- diyttrium carbide electride [R$\bar{3}$m]: r2SCAN+SOC (remark: doubtful: it includes the strain energy of another functional's geometry) formation energy -0.47 eV per atom
- AuSnInSe3 [Cmcm], Pb substituting for Sn, 1 in 6: LMBJ calculated widest gap near the Fermi level 0.826 eV, calculated gap between filled and empty levels 0.826 eV
- TlHgRbCl$_6$ [P312], (11$\bar{2}$0) slab, d$_{slab}$ = 3.4 Å: PBEsol ionization potential 7.18 eV
- Ga$_3$AgAu$_4$La$_2$ [C222]: HSE06 density of states within about 0.4 eV of the Fermi level 0.472 states/eV per atom
- Ga$_3$InSb$_4$ [Pm$\bar{3}$m]: r²SCAN formation energy 0.06 eV per atom
- rock-salt neodymium phosphide, substitutional calcium impurity at the neodymium site (Ca$_{Nd}$), on 1 of 16 sublattice sites: r²SCAN (remark: doubtful) net spin moment of the cell 45.56 μB, largest spin moment on one atom 3.043 μB
- rock-salt indium arsenide [Fm$\bar{3}$m]: PBEsol formation energy -0.06 eV per atom [experiment: InAs (F-43m): formation enthalpy = -13.9 kcal/mol (298 K, hot-zone calorimetry)]
- AlGa$_2$InAs$_4$ [Pm]: HSE06@PBE calculated widest gap near the Fermi level 0.980 eV, calculated gap between filled and empty levels 0.980 eV